Calculated properties

Mg$_2$Lu$_2$O$_5$ (P6$_3$/mmc); HSE06; electron band mass 0.40 mₑ
CsK$_2$TlCl$_4$ (P2/m), (010) in-plane biaxial strain of +1.5%; SCAN; electron band mass 0.73 mₑ
ordered Ba$_{0.5}$Sr$_{0.5}$Zr$_{0.5}$Ti$_{0.5}$O$_3$ (F$\bar{4}$3m); PBEsol; electron band mass 0.58 mₑ
C$_4$Cl$_3$CoO$_4$Pb (R3); HISS; electron band mass 2.56 mₑ
cubic cesium lead bromide (Pm$\bar{3}$m), -1.5% strain applied along the [001] axis; PBEsol; electron band mass 0.19 mₑ
PbMgYTaO$_6$ (F$\bar{4}$3m); HSE06; electron band mass 0.77 mₑ
Ag$_4$CuCl$_5$ (R3m); PBEsol (remark: doubtful: the gap is so narrow that the bands may be inverted); electron band mass 0.22 mₑ
zinc-blende cadmium sulfide, strained +2.25% in shear between [110] and [001]; r²SCAN; electron band mass 0.15 mₑ; vs experimental value: unstrained CdS (phase not stated): electron mass = 0.2 m_e (isotropic)
Li$_4$HgP$_2$ (R$\bar{3}$m); r²SCAN; electron band mass 0.49 mₑ
Al$_7$PAs$_2$Sb$_4$ (R3m); PBEsol; electron band mass 0.13 mₑ
ordered Sn$_{1.5}$SiGe$_{0.5}$N$_4$ (Cm), at 10 gigapascals; LAK; electron band mass 0.32 mₑ
Ca$_2$NbN$_3$ (C2/c), (010) in-plane biaxial strain of -3%; PBEsol; electron band mass 0.89 mₑ
Cs$_2$Na$_2$HfS$_4$ (C222); MN15-L; electron band mass 0.57 mₑ
ordered Mg$_{0.5}$Zn$_{0.5}$O (I$\bar{4}$2d), under biaxial strain of +1.5% in the (001) plane, other dimensions fixed; HSE06; electron band mass 0.31 mₑ
GaNCl (C2/m); MVS; electron band mass 0.63 mₑ
KBaTeF (P4/nmm); PBEsol; electron band mass 0.59 mₑ
cubic perovskite rubidium calcium hydride; HSE06; electron band mass 0.48 mₑ
methane (CH$_4$) (I$\bar{4}$3m), at 1.5 gigapascals; vdW-DF; electron band mass 0.66 mₑ
In$_3$GaAl$_2$P$_6$ (C222); PBEsol; electron band mass 0.14 mₑ
GeSb4S7 (P-3m1), +1.5% biaxial strain in the (0001) plane, other dimensions held; r2SCAN+rVV10; electron band mass 0.24 mₑ
Sr2TiO3F2 (P4/nmm); PBEsol; electron band mass 0.81 mₑ
Pb$_2$SnTi$_3$O$_9$ (P4/mmm), at 4 gigapascals; PBEsol (remark: doubtful); electron band mass 0.61 mₑ
C$_7$H$_7$ClN$_2$S (P$\bar{1}$), at 2 gigapascals; SCAN+rVV10 (remark: doubtful); electron band mass 3.71 mₑ
C$_6$H$_6$In$_2$F$_2$Se$_4$ (P$\bar{1}$), at 1 gigapascals; rVV10; electron band mass 0.71 mₑ
C$_3$H$_{20}$N$_4$O$_{10}$ (Fmm2); vdW-DF3-opt2; electron band mass 0.66 mₑ
YTeF (P6$_3$/mmc); r²SCAN; electron band mass 0.45 mₑ
ordered Zn$_{0.5}$Hg$_{0.5}$S$_{0.25}$Se$_{0.75}$ (P$\bar{4}$2$_1$m); r²SCAN; electron band mass 0.05 mₑ
C$_2$H$_2$N$_2$O (Pnma); r2SCAN+D3(BJ) (remark: doubtful); electron band mass 4.84 mₑ
calcium ferrite-type CaAl$_2$O$_4$ (Pnma), at 16 gigapascals; r²SCAN; electron band mass 0.83 mₑ
carbon disulfide (CS$_2$) (P4$_2$/mnm); LDA+SOC; electron band mass 1.51 mₑ
CaGa$_2$GeO$_6$ (R$\bar{3}$); PBEsol; electron band mass 0.35 mₑ
C14H12O8S4 (P-1), -1% uniaxial strain along [001]; r2SCAN+D3(BJ) (remark: doubtful); electron band mass 3.11 mₑ